[r2SCAN + one-dimensional multiphonon theory with HSE06 coupling] 4H-SiC, nitrogen–vacancy complex (N_C–V_C), hexagonal and quasi-cubic C sites, net spin 0 μB at charge +1 and 1 μB at charge 0, metastable configuration at charge 0 (remark: the carrier changes its orbital on the way; from an extrapolated curve; other routes probably dominate; such values missed their lab check badly, and real capture can be far faster): direct NMP electron capture cross section, 300 K, charge state +1 = 2.3e-15 cm²
[HISS + one-dimensional multiphonon theory with HSE06 coupling] alpha-quartz SiO2, hafnium–fluorine complex (Hf_Si–F_i), net magnetization 1 μB (q = 0), 0 μB (q = -1), metastable geometry for q = 0 (remark: from an extrapolated curve; near or past the s-wave limit, so it only shows fast capture; such values missed their lab check badly, and real capture can be far faster): hole trapping cross-section at room temperature, direct multiphonon mechanism, trap charge -1 before capture = 4.9e-13 cm²
[HISS + one-dimensional multiphonon theory with HSE06 coupling] diamond-cubic Ge (Fd-3m), P on Ge's site next to P on Ge's site, net spin 0 μB at charge +2 and 1 μB at charge +1 (remark: the pair isn't bound at some charges; other routes probably dominate; such values missed their lab check badly, and real capture can be far faster): hole trapping cross-section at room temperature, direct multiphonon mechanism, trap charge +1 before capture = 5.2e-23 cm²
[HSE06 + one-dimensional multiphonon theory] monoclinic HfO2 (P21/c, #14), nitrogen–vacancy complex (N_O–V_O), O sites with 4 Hf ligands, mean bond length 2.20 Å, and 3 Hf ligands, mean bond length 2.08 Å, net spin moment 0 μB when the charge is +1 and 1 μB when it is 0 (remark: other routes probably dominate; such values missed their lab check badly, and real capture can be far faster): direct NMP electron capture cross section, 300 K, charge state +1 = 1.1e-15 cm², direct NMP electron capture cross section, 150 K, charge state +1 = 1.3e-15 cm², direct NMP electron capture cross section, 450 K, charge state +1 = 1e-15 cm², Cn (300 K, direct multiphonon capture, defect charge q = +1 before capture) = 1e-08 cm³/s, Eσ for electron capture near 300 K, initial charge state q = +1 = 0.00 eV
[r2SCAN + one-dimensional multiphonon theory with HSE06 coupling] alpha-Al2O3, cobalt incorporated on the aluminum sublattice, net magnetization 2 μB (q = 0), 3 μB (q = -1), metastable geometry for q = 0 (remark: a lower electronic state was found; from an extrapolated curve; other routes probably dominate; such values missed their lab check badly, and real capture can be far faster): hole trapping cross-section at room temperature, direct multiphonon mechanism, trap charge -1 before capture = 1.1e-18 cm²
[DD-r2SCAN + one-dimensional multiphonon theory with HSE06 coupling] beta-Ga2O3 (C2/m, #12), lithium–vacancy complex (Li_Ga–V_O), CN(Ga site) = 4 O at 1.84 Å on average, CN(O site) = 3 Ga at 1.91 Å on average, total moment 1 μ_B in the +1 charge state and 0 μ_B in the 0 charge state (remark: other routes probably dominate; such values missed their lab check badly, and real capture can be far faster): direct NMP electron capture cross section, 300 K, charge state +1 = 2.7e-24 cm²
[r2SCAN + one-dimensional multiphonon theory with HSE06 coupling] rutile SnO2 (P42/mnm), Bi on Sn's site, net spin 1 μB at charge 0 and 0 μB at charge -1 (remark: such values missed their lab check badly, and real capture can be far faster): direct NMP electron capture cross section, 300 K, charge state 0 = 1.3e-15 cm²
[HSE06 + one-dimensional multiphonon theory] wurtzite BeO, boron incorporated on the beryllium sublattice, M_tot = 0 μ_B at q = +1, M_tot = 1 μ_B at q = 0 (remark: one charge is never the lowest (negative U); one vibration describes it poorly; from an extrapolated curve; other routes probably dominate; such values missed their lab check badly, and real capture can be far faster): direct NMP electron capture cross section, 300 K, charge state +1 = 3.7e-19 cm², direct NMP electron capture cross section, 150 K, charge state +1 = 6.9e-20 cm², direct NMP electron capture cross section, 450 K, charge state +1 = 5.1e-18 cm², Cn (300 K, direct multiphonon capture, defect charge q = +1 before capture) = 5.7e-12 cm³/s, Eσ for electron capture near 300 K, initial charge state q = +1 = 0.15 eV
[r2SCAN + one-dimensional multiphonon theory with HSE06 coupling] 3C-GaP, gallium antisite on the phosphorus site, M_tot = 1 μ_B at q = -1, M_tot = 0 μ_B at q = -2 (remark: other routes probably dominate; such values missed their lab check badly, and real capture can be far faster): direct NMP electron capture cross section, 300 K, charge state -1 = 2.8e-22 cm²
[DD-r2SCAN + one-dimensional multiphonon theory with HSE06 coupling] tetragonal SrTiO3 (I4/mcm), Ru on Ti's site, net spin 3 μB at charge +1 and 2 μB at charge 0 (remark: the carrier changes its orbital on the way; depends on the cell's size; may include a distortion of the host itself; depends on where the coupling is taken; such values missed their lab check badly, and real capture can be far faster): hole trapping cross-section at room temperature, direct multiphonon mechanism, trap charge 0 before capture = 2.2e-20 cm²
[HSE06 + one-dimensional multiphonon theory] hexagonal La2O3 (P-3m1), Si on La's site, net spin 1 μB at charge 0 and 0 μB at charge -1, in a metastable form at charge -1 (remark: one charge is never the lowest (negative U); depends on the cell's size; from an extrapolated curve; such values missed their lab check badly, and real capture can be far faster): direct NMP electron capture cross section, 300 K, charge state 0 = 3e-15 cm², direct NMP electron capture cross section, 150 K, charge state 0 = 3.2e-15 cm², direct NMP electron capture cross section, 450 K, charge state 0 = 2.9e-15 cm², Cn (300 K, direct multiphonon capture, defect charge q = 0 before capture) = 3.5e-08 cm³/s, Eσ for electron capture near 300 K, initial charge state q = 0 = 0.00 eV
[DD-r2SCAN + one-dimensional multiphonon theory with HSE06 coupling] diamond cubic Si (Fd-3m, #227), gold–oxygen complex (Au_Si–O_i), M_tot = 0 μ_B at q = +1, M_tot = 1 μ_B at q = 0 (remark: such values missed their lab check badly, and real capture can be far faster): hole trapping cross-section at room temperature, direct multiphonon mechanism, trap charge 0 before capture = 1.4e-15 cm²